DFT results

[DFT (LDA)] C10H10F6ClN2P (C2/m) (remark: doubtful: it includes the strain energy of another functional's geometry): formation energy from the elements = -0.77 eV/atom
[DFT (LDA)] Sc3Ag3ReSe8 (R-3m) (remark: doubtful: it includes the strain energy of another functional's geometry): formation energy from the elements = -0.74 eV/atom
[DFT (r2SCAN)] hexagonal GdAgIn (P-62m, #189) (remark: doubtful: it includes the strain energy of another functional's geometry): formation energy from the elements = -0.46 eV/atom
[MS0] trigonal As2PTe3 (P-3m1, #164) (remark: doubtful: it includes the strain energy of another functional's geometry): formation energy from the elements = 0.11 eV/atom
[DFT (r2SCAN)] tetragonal ZrCr4Co (P4/mmm, #123) (remark: doubtful): formation energy from the elements = 0.20 eV/atom
[MS1] tetragonal NbCo2Fe (P4/mmm, #123) (remark: not the ground state; doubtful: it includes the strain energy of another functional's geometry): formation energy from the elements = -0.20 eV/atom
[PET-OMAD-S (machine-learned potential)] Hf2AlN (R3m): formation energy from the elements = -1.14 eV/atom
[r²SCAN+rVV10] LuAgMo2O8 (P-3m1): formation energy from the elements = -2.27 eV/atom
[PET-OMat-S (machine-learned potential)] orthorhombic In3GaP2As2 (Cmm2, #35): formation energy from the elements = -0.25 eV/atom
[DFT (LDA)] tetragonal ScNiNS (P4/mmm, #123): formation energy from the elements = -1.06 eV/atom
[hybrid DFT (HSE06)] tetragonal Ba3GeS4 (P4/mmm, #123): formation energy from the elements = -1.63 eV/atom
[hybrid DFT (HSE06)] rhombohedral La4Ag2InGa (R-3m, #166) (remark: doubtful: it includes the strain energy of another functional's geometry): formation energy from the elements = -0.48 eV/atom
[DFT (r2SCAN)] ScLiO2 (P63/mmc): formation energy from the elements = -3.11 eV/atom
[TM] tetragonal TaMnIrRh (I-4m2, #119) (remark: doubtful: it includes the strain energy of another functional's geometry): formation energy from the elements = -0.44 eV/atom
[r²SCAN+SOC] monoclinic C4H7BrAtNS2 (Cc, #9) (remark: doubtful: it includes the strain energy of another functional's geometry): formation energy from the elements = -0.16 eV/atom
[MS0] Ga3AlO6 (Cmc21) (remark: doubtful: it includes the strain energy of another functional's geometry): formation energy from the elements = -2.22 eV/atom